r2SCAN+rVV10 predicts that β-Mo₂N (001)/tetragonal Ba₂HfS₄ (001) has a shortest distance across of 2.57 Å and an interface dipole of 1.03 eV.

r2SCAN+rVV10 predicts that α-W (110)/rock-salt MgO (100), fit 2 has a shortest distance across of 2.32 Å and an interface dipole of 2.13 eV.